calcium yttrium sulfide (CaY$_2$S$_4$) in Cmcm by HSE06 hybrid DFT -> calculated least direct gap 2.58 eV, calculated band gap with spin-orbit coupling 2.23 eV